r2SCAN+rVV10 gives K2MgTe2 in No. 36 a hydrostatic piezoelectric charge coefficient of 4.3 pC/N, an algebraically smallest principal piezoelectric strain constant under a polar-axis field of -9.9 pC/N, a largest shear piezoelectric strain constant of 24.0 pC/N and a maximum thickness-shear mode (TSM) coupling k² of 6.1 %.
r2SCAN meta-GGA predicts that O8Pt2SnZn2 in No. 58 (temperature: 300) has a κph ∥ c (300 K, BTE, r2SCAN) of 39.08 W/m·K.